Computed values

GaPd₄Pt₄ (I4/mmm, No. 139) by r2SCAN meta-GGA → worst-axis ρ0λ 7.78 ×10⁻¹⁶ Ω m²
Mn₄SnTi₅ (P4/mmm, No. 123) by r2SCAN meta-GGA → worst-axis ρ0λ 42.1 ×10⁻¹⁶ Ω m²
InTi (P4/mmm, No. 123) by r2SCAN meta-GGA → worst-axis ρ0λ 32.8 ×10⁻¹⁶ Ω m²
Ba2Mg12Zn7 (P-6) by r2SCAN meta-GGA → worst-axis ρ0λ 32.0 ×10⁻¹⁶ Ω m²
BaPt₂Sc₂ (I4/mmm, No. 139) by r2SCAN meta-GGA → worst-axis ρ0λ 33.1 ×10⁻¹⁶ Ω m²
Cu₂VZn₃ (P4/mmm, No. 123) by r2SCAN meta-GGA → worst-axis ρ0λ 43.7 ×10⁻¹⁶ Ω m²
Ag2BiSnSe4 (R3m) by r2SCAN meta-GGA → worst-axis ρ0λ 31.7 ×10⁻¹⁶ Ω m²
Cr₂FeNi (Pmmm, No. 47) by r2SCAN meta-GGA → worst-axis ρ0λ 16.0 ×10⁻¹⁶ Ω m², spin polarization of the current -33 %
Ga₂Ti₈V (Immm, No. 71) by r2SCAN meta-GGA → worst-axis ρ0λ 47.4 ×10⁻¹⁶ Ω m²
MgPt₂Zn (P4/mmm, No. 123) by r2SCAN meta-GGA → worst-axis ρ0λ 12.7 ×10⁻¹⁶ Ω m²
Ge₂LaMgPt₂ (P3̄m1, No. 164) by r2SCAN meta-GGA → worst-axis ρ0λ 21.2 ×10⁻¹⁶ Ω m²
BaGa₂Rh (Pmmn, No. 59) by r2SCAN meta-GGA → worst-axis ρ0λ 46.0 ×10⁻¹⁶ Ω m²